First-principles data

Within LDA, the rutile polymorph of TiO₂ (P42/mnm film in (001) orientation, strained -1% along both in-plane directions) (remark: not checked against measurements) is found to have a strain energy relative to the unstrained cell of 7.4 meV per formula unit and a mean in-plane stress σ∥ (tension positive) of -4.1 GPa.
Within r2SCAN+rVV10, Ruddlesden-Popper Ba2HfO4 ((001) film at +2% biaxial strain, space group I4/mmm) (remark: not checked against measurements; functionals give different space groups) is found to have a strain energy relative to the unstrained cell of 73.2 meV per formula unit and a mean in-plane stress σ∥ (tension positive) of 4.8 GPa.
Within r2SCAN+rVV10, rock-salt-structured MgO with Mg-site Be substitution (2 in 16 f.u.) (single SQS, (111) film coherently strained to VN, space group P1) (remark: not checked against measurements) is found to have a strain energy relative to the unstrained cell of 13.5 meV per formula unit, a mean in-plane stress σ∥ (tension positive) of -7.0 GPa and an externally imposed biaxial lattice strain (tension taken as positive) of -1.76 %.
Within r2SCAN+rVV10, perovskite NaTaO3 ((001) film at +1% biaxial strain, space group P21/m) (remark: not checked against measurements) is found to have a strain energy relative to the unstrained cell of 12.2 meV per formula unit and a mean in-plane stress σ∥ (tension positive) of 3.3 GPa.
Within r2SCAN+rVV10, TiO₂:Al (rutile, 2 Al_Ti + 1 V_O in 8 f.u.) (lowest arrangement found, (101) film strained 50% of the way to the lattice of SnO2, space group P1) (remark: not checked against measurements) is found to have a strain energy relative to the unstrained cell of 42.5 meV per formula unit, a mean in-plane stress σ∥ (tension positive) of 7.8 GPa, an in-plane strain ε∥ applied via the basal lattice parameter (> 0 for tension) of 2.35 % and an in-plane strain ε∥ applied via c (> 0 for tension) of 4.19 %.
LaAlO₃ crystallized in a perovskite lattice (+1% biaxially strained (001) film, Imma structure) was studied in GGA-PBEsol (remark: not checked against measurements), where its strain energy relative to the unstrained cell equals 9.7 meV per formula unit and its mean in-plane stress σ∥ (tension positive) equals 3.1 GPa.
Within LDA, a rutile TiO₂ supercell (8 formula units) with 1 Zr substituting for Ti ((110)-oriented film, in-plane lattice parameters fixed to those of RuO₂, space group C2) (remark: not checked against measurements; functionals give different space groups; for one orientation of the dopants) is found to have a strain energy relative to the unstrained cell of 73.2 meV per formula unit, a mean in-plane stress σ∥ (tension positive) of 1.3 GPa, an in-plane strain ε∥ applied via the basal lattice parameter (> 0 for tension) of -3.46 % and an in-plane strain ε∥ applied via c (> 0 for tension) of 3.96 %.
Within r2SCAN+rVV10, TiO₂:Mg (rutile, 1 Mg_Ti + 1 V_O in 8 f.u.) (most stable structure found, monoclinic Cm, (110) film epitaxially constrained to IrO₂) (remark: not checked against measurements; for one orientation of the dopants) is found to have a strain energy relative to the unstrained cell of 95.2 meV per formula unit, a mean in-plane stress σ∥ (tension positive) of 3.6 GPa, an in-plane strain ε∥ applied via the basal lattice parameter (> 0 for tension) of -2.72 % and an in-plane strain ε∥ applied via c (> 0 for tension) of 5.99 %.
the rutile polymorph of TiO₂ ((100) film clamped to the lattice of RuO2, space group Pnn2) was studied in LDA (remark: not checked against measurements), where its strain energy relative to the unstrained cell equals 92.1 meV per formula unit, its mean in-plane stress σ∥ (tension positive) equals 6.3 GPa, its in-plane strain ε∥ applied via the basal lattice parameter (> 0 for tension) equals -2.67 % and its in-plane strain ε∥ applied via c (> 0 for tension) equals 5.42 %.
perovskite SrHfO3 ((111) film at 0% biaxial strain, space group Pnma) was studied in GGA-PBEsol (remark: not checked against measurements), where its strain energy relative to the unstrained cell equals 0.3 meV per formula unit and its mean in-plane stress σ∥ (tension positive) equals 0.4 GPa.
Within LDA, perovskite-type SrTiO₃ in which hafnium replaces 1 of the titanium atoms in 4 formula units (pseudomorphic (110) layer, equibiaxial strain -2%, crystal symmetry P1) (remark: not checked against measurements; for one orientation of the dopants) is found to have a strain energy relative to the unstrained cell of 62.3 meV per formula unit and a mean in-plane stress σ∥ (tension positive) of -7.4 GPa.
a rutile TiO₂ supercell (8 formula units) with 1 Hf substituting for Ti ((101)-oriented film, in-plane lattice parameters fixed to those of MoO₂, space group P1) was studied in r2SCAN+rVV10 (remark: not checked against measurements; for one orientation of the dopants), where its strain energy relative to the unstrained cell equals 67.9 meV per formula unit, its mean in-plane stress σ∥ (tension positive) equals 8.8 GPa, its in-plane strain ε∥ applied via the basal lattice parameter (> 0 for tension) equals 4.92 % and its in-plane strain ε∥ applied via c (> 0 for tension) equals -6.90 %.
the rutile polymorph of TiO₂ ((100) film strained by 50% of its lattice mismatch with WO₂, C2 phase) was studied in GGA-PBEsol (remark: not checked against measurements), where its strain energy relative to the unstrained cell equals 40.1 meV per formula unit, its mean in-plane stress σ∥ (tension positive) equals -4.0 GPa, its in-plane strain ε∥ applied via the basal lattice parameter (> 0 for tension) equals 3.23 % and its in-plane strain ε∥ applied via c (> 0 for tension) equals -2.90 %.
RP-phase Ca₂TiO₄ (P42/ncm film in (001) orientation, strained +2% along both in-plane directions) was studied in GGA-PBEsol (remark: not checked against measurements), where its strain energy relative to the unstrained cell equals 28.2 meV per formula unit and its mean in-plane stress σ∥ (tension positive) equals 2.4 GPa.
perovskite SrTiO3 ((001) film clamped to the lattice of SrRuO3, space group Cc) was studied in r2SCAN+rVV10 (remark: not checked against measurements; its symmetry isn't settled), where its strain energy relative to the unstrained cell equals 0.6 meV per formula unit, its mean in-plane stress σ∥ (tension positive) equals 0.7 GPa and its externally imposed biaxial lattice strain (tension taken as positive) equals 0.32 %.
Within r2SCAN+rVV10, rutile TiO2 ((101) film clamped to the lattice of RhO2, space group P21/c) (remark: not checked against measurements) is found to have a strain energy relative to the unstrained cell of 14.7 meV per formula unit, a mean in-plane stress σ∥ (tension positive) of -5.2 GPa, an in-plane strain ε∥ applied via the basal lattice parameter (> 0 for tension) of -2.44 % and an in-plane strain ε∥ applied via c (> 0 for tension) of 4.56 %.
TiO₂:Al (rutile, 2 Al_Ti + 1 V_O in 16 f.u.) (lowest arrangement found, (101) film strained 50% of the way to the lattice of SnO2, space group P1) was studied in LDA (remark: not checked against measurements; the rutile cell can't hold a distortion that may lower it; for one orientation of the dopants), where its strain energy relative to the unstrained cell equals 39.1 meV per formula unit, its mean in-plane stress σ∥ (tension positive) equals 7.6 GPa, its in-plane strain ε∥ applied via the basal lattice parameter (> 0 for tension) equals 2.08 % and its in-plane strain ε∥ applied via c (> 0 for tension) equals 4.80 %.
perovskite LaScO3 ((001) film at -3% biaxial strain, space group P21/m) was studied in GGA-PBEsol (remark: not checked against measurements), where its strain energy relative to the unstrained cell equals 110.1 meV per formula unit and its mean in-plane stress σ∥ (tension positive) equals -9.4 GPa.
Within LDA, a rutile TiO₂ supercell (8 formula units) with 1 Sn substituting for Ti (coherent (110) epilayer on MoO₂ substrate, SG Cm) (remark: not checked against measurements) is found to have a strain energy relative to the unstrained cell of 200.3 meV per formula unit, a mean in-plane stress σ∥ (tension positive) of -11.0 GPa, an in-plane strain ε∥ applied via the basal lattice parameter (> 0 for tension) of 5.17 % and an in-plane strain ε∥ applied via c (> 0 for tension) of -6.60 %.
Within LDA, perovskite-type SrTiO₃ in which barium replaces 3 of the strontium atoms in 4 formula units (lowest arrangement found, (001) film at -1% biaxial strain, space group P4mm) (remark: not checked against measurements; functionals give different space groups; for one orientation of the dopants) is found to have a strain energy relative to the unstrained cell of 8.4 meV per formula unit and a mean in-plane stress σ∥ (tension positive) of -2.6 GPa.
perovskite BaSnO3 ((111) film at -2% biaxial strain, space group C2/c) was studied in GGA-PBEsol (remark: not checked against measurements; its symmetry isn't settled), where its strain energy relative to the unstrained cell equals 53.8 meV per formula unit and its mean in-plane stress σ∥ (tension positive) equals -6.4 GPa.
rutile TiO2 ((100) film clamped to the lattice of IrO2, space group Pnn2) was studied in r2SCAN+rVV10 (remark: not checked against measurements), where its strain energy relative to the unstrained cell equals 139.2 meV per formula unit, its mean in-plane stress σ∥ (tension positive) equals 7.5 GPa, its in-plane strain ε∥ applied via the basal lattice parameter (> 0 for tension) equals -2.40 % and its in-plane strain ε∥ applied via c (> 0 for tension) equals 7.12 %.
Within LDA, Al/Ta co-substituted rutile TiO₂ (1 Al and 1 Ta per 8 f.u., each replacing one Ti) (coherent epitaxial (101) film on MoO₂, most stable of the arrangements tested, P1 structure) (remark: not checked against measurements; for one orientation of the dopants) is found to have a strain energy relative to the unstrained cell of 110.3 meV per formula unit, a mean in-plane stress σ∥ (tension positive) of 12.2 GPa, an in-plane strain ε∥ applied via the basal lattice parameter (> 0 for tension) of 5.79 % and an in-plane strain ε∥ applied via c (> 0 for tension) of -5.83 %.
Within r2SCAN+rVV10, TiO₂:Al (rutile, 2 Al_Ti + 1 V_O in 16 f.u.) (most stable structure found, monoclinic Cm, (110) film epitaxially constrained to RuO₂) (remark: not checked against measurements; the rutile cell can't hold a distortion that may lower it; for one orientation of the dopants) is found to have a strain energy relative to the unstrained cell of 92.1 meV per formula unit, a mean in-plane stress σ∥ (tension positive) of 6.2 GPa, an in-plane strain ε∥ applied via the basal lattice parameter (> 0 for tension) of -2.24 % and an in-plane strain ε∥ applied via c (> 0 for tension) of 5.62 %.
Within LDA, RP-phase Sr₃Ti₂O₇ (I4/mmm film in (001) orientation, strained -0.5% along both in-plane directions) (remark: not checked against measurements) is found to have a strain energy relative to the unstrained cell of 7.5 meV per formula unit and a mean in-plane stress σ∥ (tension positive) of -1.8 GPa.
perovskite PbTiO3 ((001) film at -3% biaxial strain, space group P4mm) was studied in GGA-PBEsol (remark: not checked against measurements; functionals give different forms of the perovskite cell), where its strain energy relative to the unstrained cell equals 0.3 meV per formula unit and its mean in-plane stress σ∥ (tension positive) equals 0.3 GPa.
rock-salt MgO with 2 Be for Mg in 16 formula units (one quasi-random cell, (001) film at -1% biaxial strain, space group P1) was studied in GGA-PBEsol (remark: not checked against measurements), where its strain energy relative to the unstrained cell equals 3.1 meV per formula unit and its mean in-plane stress σ∥ (tension positive) equals -2.7 GPa.
GdScO₃ crystallized in a perovskite lattice (Pnma phase, (001) film biaxially strained by 0%) was studied in GGA-PBEsol (remark: not checked against measurements; functionals give different space groups), where its strain energy relative to the unstrained cell equals 0.1 meV per formula unit and its mean in-plane stress σ∥ (tension positive) equals -0.1 GPa.
Within GGA-PBEsol, BaTiO₃ crystallized in a perovskite lattice ((001) film at +3% biaxial strain, space group Amm2) (remark: not checked against measurements) is found to have a strain energy relative to the unstrained cell of 40.8 meV per formula unit and a mean in-plane stress σ∥ (tension positive) of 3.5 GPa.
Within GGA-PBEsol, rutile TiO2 with 2 Al for Ti and 1 O vacancy in 8 formula units (lowest arrangement found, (110) film at -2% biaxial strain, space group Cm) (remark: not checked against measurements) is found to have a strain energy relative to the unstrained cell of 38.8 meV per formula unit and a mean in-plane stress σ∥ (tension positive) of -10.4 GPa.
TiO₂:Sc (rutile, 2 Sc_Ti + 1 V_O in 8 f.u.) (lowest-energy ordering sampled, (001) thin film, biaxial misfit strain of +2%, Imm2 structure) was studied in r2SCAN+rVV10 (remark: not checked against measurements), where its strain energy relative to the unstrained cell equals 23.1 meV per formula unit and its mean in-plane stress σ∥ (tension positive) equals 5.4 GPa.
Within r2SCAN+rVV10, a perovskite cell of 4 SrTiO₃ units with co-substitution of 1 Sr by La and 1 Ti by Al (coherent epitaxial (110) film on SrRuO₃, most stable of the arrangements tested, P1 structure) (remark: not checked against measurements; for one orientation of the dopants; its symmetry isn't settled) is found to have a strain energy relative to the unstrained cell of 15.3 meV per formula unit, a mean in-plane stress σ∥ (tension positive) of 3.8 GPa and an externally imposed biaxial lattice strain (tension taken as positive) of 1.15 %.